{"compound": "pristine TiN(100)", "system": "ordered monolayer of the phosphonic acid C6H7O3P (R-PO(OH)2 → RPO3H* + ½ H2, R = phenyl), 4.48 molecules/nm², 2 per cell", "method": "rev-vdW-DF2", "remark": "this kind of calculation missed its lab check; such tilts were far too large", "mean tilt of the tails from the surface normal [degrees]": 31.5}
{"compound": "F_O in amorphous In-Ga oxide (In:Ga = 1:5)", "system": "at the position of a host O atom formerly bound to Ga (1.85 Å), Ga (1.85 Å) and Ga (1.89 Å)", "method": "r2SCAN", "remark": "a learned potential made the glass; not checked against measurements; one site in one model; the ion has left its site, so it's more like an interstitial near a neutral vacancy", "transition level below conduction band (+1/-1) [eV]": -0.51}
{"compound": "F on O's site in amorphous In-Ga oxide (In:Ga = 2:1)", "system": "mean over sites", "method": "HSE06", "remark": "a learned potential made the glass; not checked against measurements; some of its traps are shallow in r2SCAN, and may ionise in a larger cell", "transition level below conduction band (+1/-1) [eV]": -1.15}
{"compound": "Ga2O3 (amorphous)", "system": "O atom (bonded to 3 Ga; 3.12 Å from the defect) at an O vacancy holding one H (charge -1; as H on metal; the missing O was bonded to 3 Ga; nearest metals Ga at 1.3 Å, Ga at 1.6 Å, Ga at 2.6 Å, Ga at 3.5 Å and Ga at 3.5 Å)", "method": "r2SCAN", "remark": "such values missed their lab check; a learned potential made the glass; metals trap two of the electrons, and in HSE06 such forms are almost never as stable as charge +1", "quadrupole coupling C_Q of ¹⁷O [MHz]": 4.69, "field-gradient asymmetry η": 0.66}
{"compound": "β-Si3N4", "space_group": "No. 176", "system": "As_N defect, N site with 3 Si ligands, mean bond length 1.74 Å, net spin moment 1 μB when the charge is -3 and 0 μB when it is -4", "method": "HISS", "remark": "it has rearranged away from the named sites; one charge is never the lowest (negative U); an unsure charge correction; such values missed their lab check", "relaxation energy (charge -3, from the geometry of charge -4) [eV]": 1.09, "Huang Rhys factor (charge -3, from the geometry of charge -4)": 40, "effective phonon energy (charge -3, along the -3/-4 configuration coordinate) [meV]": 23, "relaxation energy (charge -4, from the geometry of charge -3) [eV]": 1.08, "Huang Rhys factor (charge -4, from the geometry of charge -3)": 35, "effective phonon energy (charge -4, along the -3/-4 configuration coordinate) [meV]": 27}
{"compound": "the gas-phase dissociative ionization e⁻ + Al(CF3)Cl2 → AlCl2 + CF3⁺ + 2 e⁻", "method": "r2SCAN-D4//ωB97X-D3(BJ)", "remark": "not checked against measurements", "thermochemical threshold energy at 0 K [eV]": 12.10}
{"compound": "single nickel atom substituted into the rhodium lattice 4.3 Å beneath the (111) face", "method": "rev-vdW-DF2", "remark": "this method missed its lab check on pure metals", "substitution energy (Ni taken from ferromagnetic solid Ni, Rh returned to solid Rh) [eV]": 0.28}
{"compound": "intermediate formed during In–O scission of the In2O3 model cluster InF2(H2O)-OIn(OH)2(H2O) by aqueous HF", "system": "3 further explicit waters, etchant at 1 mol/L, a path on which the metal first binds the new group; at this point: with the bond whole and a new group other than water on the metal", "method": "B3LYP-D4/C-PCM", "In-O distance (bond to the leaving group) [Å]": 2.164}
{"compound": "the aqueous reaction H2O + GeH2(OH)(SnH3) → GeH2(OH)2 + SnH4", "system": "undissociated molecules at 1 mol/L in pure water, no explicit solvent", "method": "PBE0-D3(BJ)/SMD//B3LYP-D4", "remark": "checked against only a few measurements", "Gibbs energy of reaction at 25 °C [kJ/mol]": 3.4}
{"compound": "diamond C(111):H surface (one H per top-layer C)", "system": "band of the rock of CH3 bonded to Si (the lower in wavenumber of 2 such; 2 modes per cell) at the reacting site after the step C-H* + SiMe3(NMe2) → C-SiMe3* + HNMe2, 0.9 nm² per periodic cell", "method": "PBEsol", "remark": "the product may have lower forms", "harmonic wavenumber (intensity-weighted mean) [cm-1]": 743}
{"compound": "amorphous SiO2 with 4.1 OH/nm²", "system": "reaction O-H* + AlMe3 → O-AlMe2* + CH4 (AlMe3 = trimethylaluminium) at a full inhibitor layer of (dimethylamino)trimethylsilane (bound by SiMe3(NMe2) + H* → SiC3H9* + C2H7N; 2.8 per nm²), less one molecule per cell,, supercell area 1.45 nm², p_gas = 10 Pa", "method": "transition-state theory on rev-vdW-DF2//r2SCAN+rVV10", "remark": "not checked against measurements; one patch of a glass that a learned potential made; the slab has a lower form; with estimated vibrations", "Arrhenius activation energy of the reaction from the adsorbed state (250 °C) [eV]": 0.66, "log10 of the rate constant of the reaction from the adsorbed state in s⁻¹ (250 °C)": 6.8, "log10 of the reverse rate constant in s⁻¹ (250 °C)": -11.5, "Arrhenius activation energy of desorption of the gaseous product (250 °C) [eV]": 0.09, "log10 of the rate constant of desorption of the gaseous product in s⁻¹ (250 °C)": 12.1, "log10 of the reaction probability per collision (250 °C)": -5.4}
{"compound": "In2O3 (amorphous)", "system": "O atom (bonded to 4 In at 2.08 to 2.39 Å), no defects, quench #4", "method": "LAK on r2SCAN geometries", "remark": "such values missed their lab check; a learned potential made the glass", "quadrupole coupling C_Q of ¹⁷O [MHz]": -0.71}
{"compound": "hydroxylated (-111) surface of monoclinic HfO2 with 2.3 terminal and 2.3 bridging OH groups per nm²", "system": "S atom (bonded to H and C, and to Hf of the surface; donating an H bond to O) of intact adsorbed PhSH, coverage = 0.76/nm2", "method": "r2SCAN+rVV10", "bond length S-H [Å]": 1.39, "bond length S-C [Å]": 1.77, "bond length S-Hf (to the surface) [Å]": 2.89, "hydrogen-bond length from H to its acceptor (donated to O) [Å]": 1.74, "height above the adsorbate-free surface's top heavy atom [Å]": 1.0}
{"compound": "tetragonal (P42/nmc) phase of HfO2 doped with Ba on 6.25% of cation sites, with 3.12% of the O sites vacant for charge compensation", "system": "0% biaxial strain relative to the polar phase's (001) plane, lowest-energy orientation for this phase, one Hf30Ba2O62 SQS cell", "method": "r2SCAN+rVV10", "remark": "the tetragonal cell is distorted, and is tetragonal only on average", "mean Bader charge of Ba [e]": 1.54, "mean Bader charge of Hf [e]": 2.72, "mean Bader charge of O [e]": -1.37}
{"compound": "gaseous ZnH(SiH3)", "method": "PBE0-D3(BJ)", "dipole moment [D]": 0.27, "HOMO energy [eV]": -7.34, "calculated HOMO-LUMO gap [eV]": 6.22, "zero-point energy [kJ/mol]": 79.2, "standard entropy at 298 K [J/(mol K)]": 276, "harmonic wavenumber of the strongest infrared band [cm-1]": 1901}
{"compound": "gaseous C6H5F", "system": "name: fluorobenzene", "method": "CCSD(T)//ωB97X-D3(BJ)", "vertical ionization energy [eV]": 9.43, "adiabatic ionization energy [eV]": 9.18}
{"compound": "Σ99 (557)[1-10] symmetric tilt grain boundary in diamond-cubic Ge", "method": "HSE06", "remark": "not checked against measurements; a lower structure may exist; may depend on the cell's size", "grain boundary energy [J/m²]": 0.386}
{"compound": "the reaction Al(CH2CHCH2)(C2H5)2* → Al(C2H5)2* + CH2CHCH2* on Al/Co-terminated CoAl(110)", "method": "r2SCAN+rVV10//rev-vdW-DF2", "remark": "the same calculation in rev-vdW-DF2 missed its lab check; the saddle has no imaginary mode on a rigid slab; the slab's lower magnetic state isn't used", "energy of the transition state relative to the gas-phase reactant [eV]": -2.95}
{"compound": "3C-SiC", "system": "La_C defect", "method": "HSE06", "remark": "a less sure level; less sure for a partly filled d or f shell; a charge may not be stable; an unsure finite-size correction; not checked against measurements", "transition level above valence band (+5/+4) [eV]": 0.04, "transition level below conduction band (+5/+4) [eV]": 2.19}
{"compound": "bare W(110) slab", "system": "(cyclopentadienyl)trimethoxohafnium adsorbed, in-plane cell area 1.13 nm²", "method": "transition-state theory on r2SCAN+rVV10", "Arrhenius activation energy of molecular desorption (250 °C) [eV]": 3.77, "log10 of the prefactor of molecular desorption in s⁻¹ (250 °C)": 23.2, "log10 of the rate constant of molecular desorption in s⁻¹ (150 °C)": -21.8, "log10 of the rate constant of molecular desorption in s⁻¹ (250 °C)": -13.2, "log10 of the rate constant of molecular desorption in s⁻¹ (350 °C)": -7.4, "log10 of the rate constant of molecular desorption in s⁻¹ (450 °C)": -3.2}
{"compound": "Na_Ta in a-Ta50Si20N30", "system": "unweighted average over sites", "method": "r2SCAN", "remark": "not checked against measurements; a learned potential made the glass; only 2 sites gave a value; sites were chosen for an easy hop of the host's atom", "barrier to hop into a neighbouring Ta vacancy [eV]": 0.42, "activation energy of the vacancy hop relative to Ta's own (barrier difference less binding) [eV]": -1.73}
{"compound": "2×1-reconstructed Si(001), otherwise Cl-terminated", "system": "reaction SiH2Cl2(g) → SiH2Cl* + Cl* (dissociative adsorption) at the two atoms of one dimer (bare Si and bare Si), in-plane supercell area 2.36 nm²", "method": "transition-state theory on HSE06-D3(BJ)//r2SCAN+rVV10", "remark": "r2SCAN+rVV10 missed its lab check on barriers", "log10 of the rate of crossing the barrier in s⁻¹ (from the gas at 1 Torr, per free site, 800 °C)": 4.1, "log10 of the rate of crossing the barrier in s⁻¹ (from the gas at 1 Torr, per free site, 1000 °C)": 3.8, "log10 of the rate constant of crossing the barrier in s⁻¹ (from the adsorbed state, 400 °C)": 11.3, "log10 of the rate constant of crossing the barrier in s⁻¹ (from the adsorbed state, 600 °C)": 11.5, "log10 of the rate constant of crossing the barrier in s⁻¹ (from the adsorbed state, 800 °C)": 11.7, "log10 of the rate constant of crossing the barrier in s⁻¹ (from the adsorbed state, 1000 °C)": 11.8}
{"compound": "anatase TiO2 with 2 La for Ti and 2 Cl for O in 8 formula units", "system": "lowest arrangement found, stress-free", "method": "LDA", "remark": "the same calculation in r2SCAN+rVV10 missed its lab check; the rutile cell is probably only metastable; the rutile cell is partly reconstructed; the anatase cell is probably only metastable; the anatase cell is partly reconstructed; these methods wrongly put other TiO2 phases below rutile", "energy relative to the rutile phase [meV per formula unit]": -9.3}
{"compound": "low-density a-InGaZnO4 model with ρ = 5.24 g·cm⁻³", "system": "Ga atom (with a share of the trapped electrons; neighbours O at 1.87, 1.87 and 1.93 Å; nearest metal Zn at 2.32 Å; 3.42 Å from the defect) at an O vacancy holding one H (charge -1; as H on metal; the missing O was bonded to 1 In and 2 Zn; nearest metals Zn at 1.9 Å, In at 2.4 Å, Zn at 2.8 Å, Ga at 3.2 Å and Ga at 3.4 Å)", "method": "r2SCAN ΔSCF", "remark": "not checked against measurements; a learned potential made the glass; metals trap two of the electrons, and in HSE06 such forms are almost never as stable as charge +1; without the cell's charged background, about 0.2 eV higher per unit of positive charge", "core-level Ga 2p binding-energy shift (relative to its element's mean in the defect-free film) [eV]": -0.80}